crystal & space group & system & method & work function [eV] \\
\hline
Hf2In4Ga & P4/mbm & (210) surface & r2SCAN meta-GGA & 4.2 \\
silicon telluride & P-31m, no. 162 & (10-13) surface & r²SCAN+rVV10 & 4.5 \\
Hf2Zr2N3 & C2/m, no. 12 & (201) surface & r2SCAN meta-GGA & 3.4 \\
Cu2Au5In & I4/mmm & (001) surface & r2SCAN meta-GGA & 4.7 \\
La3Ni & Pnma & (011) surface, no spin & r²SCAN+rVV10 & 2.8 \\
V2FeGe & P42/mmc & (110) surface & r2SCAN meta-GGA & 4.5 \\
Pd5InAl2 & I4/mmm & (116) surface & r2SCAN meta-GGA & 4.7 \\
Ag7Al3 & C2/m, no. 12 & (310) surface & r2SCAN meta-GGA & 4.5 \\
Hf4NiGe4 & C2/m & (112) surface, no spin & r2SCAN meta-GGA & 4.3 \\
Ca2Cu2Si & C2/c, no. 15 & (010) surface & r2SCAN meta-GGA & 3.2 \\
CePd2Sn2 & P21/m, no. 11 & (103) surface & r2SCAN meta-GGA & 4.0 \\
HfTa3Ga2 & Fmm2, no. 42 & (110) surface & r2SCAN meta-GGA & 4.0 \\
Th5AsSe4 & Immm, no. 71 & (010) surface & r2SCAN meta-GGA & 2.7 \\
Bi3Sb & R-3m, no. 166 & (0001) surface & r²SCAN+rVV10 & 4.1 \\
V2CAs & P63/mmc, no. 194 & (10-12) surface & r2SCAN meta-GGA & 3.7 \\
B2 YRh & - & (221) surface & DFT-LDA & 3.4 \\
LiAu3Ga3 & R-3, no. 148 & (10-10) surface & r2SCAN meta-GGA & 4.3 \\
Cu2HfSn & Fm-3m, no. 225 & (111) surface & r2SCAN meta-GGA & 4.8 \\
SrTi7Ta8C16 & P-1, no. 2 & (01-3) surface & DFT (PBEsol) & 3.5 \\
Ti2V2C3 & C2/m, no. 12 & (201) surface & r2SCAN meta-GGA & 3.7 \\
CaGaP & Pnma, no. 62 & (001) surface & r2SCAN meta-GGA & 4.0 \\
Sc2SbO & Pmmn, no. 59 & (001) surface & r2SCAN meta-GGA & 3.2 \\
YCu2P2 & P-3m1 & (0001) surface & r2SCAN meta-GGA & 5.3 \\
Nb4W5 & I4/mmm & (301) surface & r2SCAN meta-GGA & 4.6 \\
HfZr5N5 & C2/m, no. 12 & (101) surface & DFT (PBEsol) & 2.7 \\
Au2InAl & P21/m & (012) surface & r2SCAN meta-GGA & 4.4 \\
FeCo3Ga4 & P4/mmm, no. 123 & (111) surface & r2SCAN meta-GGA & 4.7 \\
SbTeSe3 & P21/m, no. 11 & (113) surface & r²SCAN+rVV10 & 5.0 \\
Sr3HgO & Pm-3m & (110) surface & r²SCAN+rVV10 & 2.6 \\
Sc3TaRu4 & I4/mmm & (114) surface & r2SCAN meta-GGA & 4.1 \\
Ti3BiTe & P4/nmm, no. 129 & (001) surface & r2SCAN meta-GGA & 4.2 \\
Na6PdSi2 & R-3m & (11-26) surface & r2SCAN meta-GGA & 2.3 \\